Simulation summary

At the PBEsol on r²SCAN geometries level, vacancy-assisted Mg migration in Al<sub>3</sub>Sc in Pm-3m, No. 221 (substitutional on the Al site, paired with V_Al) (remark: not checked against measurements) shows a solute–vacancy binding energy (positive = attractive) of -0.05 eV.
According to ωB97M-V//r²SCAN+rVV10, O2 adsorbed on hydroxylated monoclinic HfO2(-111), with 2.3 terminal OH, 2.3 bridging OH and 2.3 H2O per nm² (coverage 0.76 per nm², intact) (remark: not checked against measurements) has an adsorbate binding energy E<sub>b</sub> (more negative = stronger binding) of -0.21 eV.
According to r2SCAN meta-GGA, the metal atom (of those within 4 Å) whose 1s level changes most at an O vacancy (charge +2) in amorphous InGaZnO<sub>4</sub> with a low mass density of 5.53 g cm⁻³ (remark: such values missed their lab check, which had only other elements; a learned potential made the glass; some sites include a lasting rearrangement of the glass) has a mean magnitude of the ¹¹⁵In quadrupolar coupling constant C_Q over 14 sites where that atom is In of 301 MHz, a ¹¹⁵In nuclear quadrupole coupling constant C_Q (absolute value, minimum over 14 indium sites) of 159 MHz, a ¹¹⁵In quadrupole coupling e²qQ/h (C_Q), largest magnitude among 14 sites occupied by In of 453 MHz, a site-to-site variation in the absolute ¹¹⁵In quadrupole coupling constant C_Q (1σ, 14 indium sites) of 82 MHz, an average absolute ¹¹⁵In quadrupole coupling constant C_Q for the 7 sites where In is bonded to 4 O of 313 MHz and an average absolute ¹¹⁵In quadrupole coupling constant C_Q for the 6 sites where In is bonded to 5 O of 289 MHz.
According to r²SCAN+rVV10, Be and Ti co-doped wurtzite GaN (12.5% and 12.5% of cation sites, respectively) (σ = 0, single SQS configuration, Ga<sub>36</sub>Be<sub>6</sub>Ti<sub>6</sub>N<sub>48</sub>) has a mean Born effective charge of N, ⊥ c of -2.69 e and a mean BEC of N along c of -2.87 e.
According to HSE06 hybrid DFT, Cr_W + H adatom pair in a suspended 2H-WSe<sub>2</sub> monolayer (remark: the same atoms are lower as another defect; the spin is unsure; may be a broken-symmetry spin state; such sites, shapes and spins missed their lab check) has a spin magnetic moment per supercell, charge state +1 of 0.0 μB.
At the r²SCAN+rVV10 level, a slab model of the orthorhombic Pca21 Hf<sub>0.5</sub>Zr<sub>0.5</sub>O<sub>2</sub> (110) surface (free-standing, 8 cation layers) (polar axis along c, alternating Hf and Zr planes, 2 H<sub>2</sub>O adsorbed per 37 Å² surface cell on each side) (remark: not checked against measurements; sensitive to the arrangement of H) shows an expansion (+) or contraction (−) of the 1–2 cation layer spacing relative to bulk (numbering starts at the face with the higher vacuum level) of 1.5 %, an expansion (+) or contraction (−) of the 2–3 cation layer spacing relative to bulk (numbering starts at the face with the higher vacuum level) of -1.0 %, an expansion (+) or contraction (−) of the 3–4 cation layer spacing relative to bulk (numbering starts at the face with the higher vacuum level) of 1.4 %, an expansion (+) or contraction (−) of the 4–5 cation layer spacing relative to bulk (numbering starts at the face with the higher vacuum level) of -0.6 %, an expansion (+) or contraction (−) of the 5–6 cation layer spacing relative to bulk (numbering starts at the face with the higher vacuum level) of 1.3 % and an expansion (+) or contraction (−) of the 6–7 cation layer spacing relative to bulk (numbering starts at the face with the higher vacuum level) of -0.8 %.
At the optB88-vdW//rev-vdW-DF2 level, the elementary step Si<sub>2</sub>Cl<sub>6</sub>* → SiCl<sub>2</sub>SiCl<sub>3</sub>* + Cl* on the Si termination of tetragonal MoSi<sub>2</sub>(112) at 9.7 nm⁻² O precoverage (1.24 nm² surface supercell) (remark: the same calculation in rev-vdW-DF2 missed its lab check on clean surfaces' barriers; the surface itself rearranges; the layer rearranges into a lower form than its reference; the layer has a lower arrangement that the search missed; counts from the reactant's rearranged layer; the search may have missed a lower arrangement of the layer; may include a further rebuilding of the surface; the barrier may be too low, as DFT didn't follow the whole path) shows a forward barrier E<sub>a</sub>,fwd, referenced to the adsorbed reactant of 1.00 eV and an activation energy of the reverse reaction from the separately adsorbed products of 2.24 eV.
According to r²SCAN+rVV10, RuO<sub>4</sub> on an amorphous SiO<sub>2</sub> surface with an Si-CH<sub>3</sub> density of 4.1 nm⁻² (not dissociated, surface concentration 0.69E14 cm-2) (remark: one small patch, and a learned potential made the glass; at best metastable, as a reacted form is lower in r2SCAN+rVV10) has an adsorption-induced deformation energy of the surface of 0.02 eV, an adsorbate distortion energy of 0.00 eV, an interaction energy of the deformed adsorbate and surface of -0.57 eV, an adsorption energy contribution from nonlocal vdW correlation of -0.37 eV, a ΔZPE of adsorption of 0.02 eV and a maximum harmonic frequency of the adsorbate of 986 cm-1.